First-principles data

1. V_O near the Al2O3/GaN(0001) interface, 3.1 Å deep in a-Al2O3 on Ga-face GaN (0001), interface 1, 3 Al neighbours: DFT-HSE06 (remark: one site in one model; a metastable level; not converged with the cell's size; a lower structure may be missing; this method missed its lab check; includes rebonding) defect level above the GaN VBM for a change of charge from +1 to +2 with atoms frozen in the initial-state geometry 0.58 eV, E(q = +2, geometry of q = +1) − E(q = +2, relaxed geometry) 2.29 eV, configuration coordinate displacement ΔQ for the +2/+1 transition 13.5 amu^½ Å
2. Ga3≡N• dangling bond near the Si3N4/polar GaN interfaces, 1.0 Å from the Si3N4/N-face GaN(000-1) interface (interface 2), on the GaN side: DFT-HSE06 (remark: one site in one model; this method failed its lab check on Si and SiC) defect level above the GaN VBM for a change of charge from 0 to -1 with atoms frozen in the initial-state geometry 2.06 eV, E(q = -1, geometry of q = 0) − E(q = -1, relaxed geometry) 0.74 eV, defect level above the GaN VBM for a change of charge from -1 to 0 with atoms frozen in the initial-state geometry 0.67 eV, E(q = 0, geometry of q = -1) − E(q = 0, relaxed geometry) 0.66 eV, configuration coordinate displacement ΔQ for the 0/-1 transition 2.0 amu^½ Å